Computed values

When the Ru-Ir-Co compound Ru₃Ir₂Co [P3̄m1] ([0001] axis strained uniaxially by -1.5%) is calculated with PBEsol, the average DOS within approximately ±0.2 eV of the Fermi level is 1.058 states/eV per atom, the spin polarization around the Fermi energy is -5.99 %, the maximum local spin moment is 1.187 Bohr magnetons, the strain energy per atom is 5.768 meV per atom and the axial stress under uniaxial loading (tensile positive) is -9.398 GPa.
We ran vdW-DF-cx on rock salt zirconium mononitride [Fm3̄m] and found that its average DOS within approximately ±0.2 eV of the Fermi level is 0.326 states/eV per atom and its average Fermi velocity is 10.44 10⁵ m/s.
When Ni₄HCl [P2/m] is calculated with r2SCAN, the average DOS within approximately ±0.2 eV of the Fermi level is 0.825 states/eV per atom, the spin polarization around the Fermi energy is -84.09 % and the maximum local spin moment is 0.698 Bohr magnetons.
We ran PBEsol on the Ce-La-Ru compound CeLaRu₄ [F4̄3m] (under 16 GPa) (remark: doubtful) and found that its average DOS within approximately ±0.2 eV of the Fermi level is 0.860 states/eV per atom.